DFT results

[r²SCAN] β-N4Si3, pair made of a B dopant on a Si site and a Hf dopant on a Si site (remark: some electrons of B_Si–Hf_Si(-2) may be the host's own; some electrons of B_Si–Hf_Si(-3) may be the host's own): (2-/3-) thermodynamic transition level above the valence band edge = 4.86 eV
[r²SCAN] orthorhombic As2BaPd [Cmcm], (110) slab, terminated by Ba over As: specific surface energy = 0.70 J/m²
[r²SCAN] trigonal As2BaPd2Y [P-3m1], (10-10) slab, terminated by PdAs over BaY: vertical relaxation of surface palladium (negative towards the centre of the slab) = -0.24 Å, vertical relaxation of surface arsenic (negative towards the centre of the slab) = -0.09 Å
[r2SCAN+rVV10] trigonal AuNb2Te4 [P3m1]: monolayer total magnetic moment = 0.50 μB per formula unit, layer height h from lowest to highest nucleus = 11.40 Å, strain ε of the layer when freed from the bulk = 0.3 %, centre-to-centre layer separation in the crystal = 14.77 Å, shortest interlayer contact distance d_min = 3.98 Å
[r²SCAN] SrZr0.5Sn0.5O3 [Pnma], random alloy: average zirconium–oxygen nearest-neighbour (NN) separation = 2.09 Å, average tin–oxygen nearest-neighbour (NN) separation = 2.07 Å
[HSE] monoclinic ordered SnSe0.5S1.5 [Pm]: theoretical bandgap in the monolayer limit = 1.89 eV
[r2SCAN+rVV10] monoclinic Cl2S2Sn3 [C2/m]: exfoliation energy per unit area = 23.4 meV/Å², exfoliation energy = 118 meV/atom, exfoliation energy E_exf with the layer frozen at its bulk geometry = 28.6 meV/Å²
[r²SCAN] BiCu2O4 [I41/a], (211) surface, ending in Cu over O, from the bulk band edges: IP = 5.43 eV
[r2SCAN+rVV10] rhombohedral Cu3NbSeTe3 [R3m], (11-20) slab, terminated by a half-occupied layer of Cu2Te2 over CuNbTeSe: vertical relaxation of surface copper (negative towards the centre of the slab) = -0.30 Å, vertical relaxation of surface tellurium (negative towards the centre of the slab) = 0.03 Å
[r2SCAN+rVV10 with HSE06 band edges] alpha-Bi2O5Se, N dopant on an O site, 8d site (0.42, 0.15, 0.17): (+/0) thermodynamic transition level above the valence band edge = 0.77 eV, (+/0) thermodynamic transition level below the conduction band edge = 3.29 eV, (0/-) thermodynamic transition level above the valence band edge = 1.08 eV, (0/-) thermodynamic transition level below the conduction band edge = 2.98 eV
[HSE] alpha-quartz GeO2, pair made of an Y dopant on a Ge site and H in an interstitial position (remark: Y_Ge can rearrange into a lower defect): E_bind (isolated defects minus complex) for (Y_Ge-H_i)⁺ from Y_Ge⁰ + H_i⁺ = 1.06 eV, E_bind (isolated defects minus complex) for (Y_Ge-H_i)⁰ from Y_Ge⁻ + H_i⁺ = 1.55 eV
[r2SCAN with HSE06 band edges] rutile (O2Ti): p-type doping limit above the VBM = 1.24 eV, n-type doping limit (E_CBM − EF) = -0.35 eV